Calculated properties

## Nb4WC2N3 in P3m1, Si_{C} (site 2 of 2), 25% Si doping
HISS results
density of states within about 0.4 eV of the Fermi level: 0.212 states/eV per atom

## gamma-trititanium pentoxide in C2/c, Se_{O} (site 1 of 3), substituted fraction x = 1/20
r²SCAN+rVV10 results
remark: doubtful: the average over energy may be far from the value at the Fermi level itself, and can even change the other way
density of states within about 0.4 eV of the Fermi level: 0.642 states/eV per atom

## Ba3AlO5 in I4/mcm, Rb_{Ba} (10-fold site), substituted fraction x = 1/24
r²SCAN+SOC results
density of states within about 0.4 eV of the Fermi level: 0.844 states/eV per atom

## Pd2ZnIn in P4/mmm, In_{Pd}×, 32-atom simulation cell
GGA-PBEsol results
density of states within about 0.4 eV of the Fermi level: 0.355 states/eV per atom

## TiCu2Al in P2/m, neutral Ti vacancy, 36-atom cell
GGA-PBEsol results
density of states within about 0.4 eV of the Fermi level: 0.746 states/eV per atom

## NiAsS (nickel arsenic sulfide) in P213, v_{S}×, 24-atom simulation cell
r²SCAN results
density of states within about 0.4 eV of the Fermi level: 0.476 states/eV per atom

## CuAl2-type Ta2Ni, Bi_{Ta}, substituted fraction x = 1/16
optB88-vdW results
density of states within about 0.4 eV of the Fermi level: 0.910 states/eV per atom

## NaSrTa2O6 in Cmmm, neutral O interstitial, 30-atom cell
r²SCAN results
density of states within about 0.4 eV of the Fermi level: 0.096 states/eV per atom

## RhIn2S4 in Imma, In_{i}×, 28-atom simulation cell
WC results
density of states within about 0.4 eV of the Fermi level: 0.192 states/eV per atom

## Sr2AgPdNi7Au in P-6m2
BEEF-vdW results
density of states within about 0.4 eV of the Fermi level: 1.105 states/eV per atom
spin polarisation near the Fermi level: -43.72 %
largest spin moment on one atom: 0.475 μB

## LiNb4O6 in Pmmm
HSE results
density of states within about 0.4 eV of the Fermi level: 0.189 states/eV per atom

## WSn3S5Se3 in Cm
HSE03 results
density of states within about 0.4 eV of the Fermi level: 0.348 states/eV per atom

## Hf6ZrCN6 in R3m
rev-vdW-DF2 results
density of states within about 0.4 eV of the Fermi level: 0.285 states/eV per atom

## Mg7AgSi4 in Cm, large pair separation
HSE results
density of states within about 0.4 eV of the Fermi level: 0.216 states/eV per atom

## HfZr2Cr2N5 in C2/m
GGA-PBEsol results
density of states within about 0.4 eV of the Fermi level: 0.380 states/eV per atom
spin polarisation near the Fermi level: -0.47 %
largest spin moment on one atom: 2.204 μB

## ScTiCu4Al2 in P4/mmm, Hg_{Al} (14-fold site), substituted fraction x = 1/8
r²SCAN+SOC results
density of states within about 0.4 eV of the Fermi level: 0.324 states/eV per atom

## Sc4AuSeS2 in P2/m, v_{Sc}× (next to 1 Au, 3 S and 2 Se), 32-atom simulation cell
r²SCAN+SOC results
density of states within about 0.4 eV of the Fermi level: 0.525 states/eV per atom

## LaPdGaN in P4/nmm
r²SCAN results
density of states within about 0.4 eV of the Fermi level: 0.328 states/eV per atom

## InBi (indium bismuthide) in P4/nmm, Au_{In}, substituted fraction x = 1/16
GGA-PBEsol results
density of states within about 0.4 eV of the Fermi level: 0.399 states/eV per atom

## TaRhCo2 in P4/mmm
TPSS results
density of states within about 0.4 eV of the Fermi level: 0.899 states/eV per atom

## PdAl2 in Fm-3m, Pb substituting for Al, 6.25% Pb
r²SCAN results
density of states within about 0.4 eV of the Fermi level: 0.369 states/eV per atom

## Rh3P2 in C222, S_{P}, substituted fraction x = 1/12
r²SCAN+D3(BJ) results
density of states within about 0.4 eV of the Fermi level: 0.463 states/eV per atom

## HfTaNb6 in Amm2, Mn substituting for Ta, 25% Mn
WC results
density of states within about 0.4 eV of the Fermi level: 1.335 states/eV per atom

## ZrMo3S7Cl in P1, middle pair
r²SCAN+D3(BJ) results
density of states within about 0.4 eV of the Fermi level: 0.162 states/eV per atom
interaction energy of the pair (negative for attraction): 0.455 eV

## YAg2In in Fm-3m
r²SCAN results
density of states within about 0.4 eV of the Fermi level: 0.355 states/eV per atom

## Y3AuZn2 in P4/mmm
LDA results
density of states within about 0.4 eV of the Fermi level: 0.768 states/eV per atom

## Hf2NbTi2C5 in R-3m, Ag_{Ti}, substituted fraction x = 1/8
GGA-PBEsol results
density of states within about 0.4 eV of the Fermi level: 0.308 states/eV per atom

## 1T-niobium diselenide
BEEF-vdW results
density of states within about 0.4 eV of the Fermi level: 0.569 states/eV per atom

## La8As3Se5 in R-3m, neutral La vacancy (next to 2 As and 4 Se), 32-atom cell
r²SCAN+SOC results
density of states within about 0.4 eV of the Fermi level: 0.410 states/eV per atom

## SrMg2AuGa in I4mm, Ca substituting for Mg, 1 in 10
HSE results
density of states within about 0.4 eV of the Fermi level: 0.514 states/eV per atom

## YPtSn in P31m, Ta_{Y}, substituted fraction x = 1/9
r²SCAN results
density of states within about 0.4 eV of the Fermi level: 0.311 states/eV per atom

## Sr3In7Ga4 in P-1, v_{In}× (4-fold site), 28-atom simulation cell
HISS results
density of states within about 0.4 eV of the Fermi level: 0.310 states/eV per atom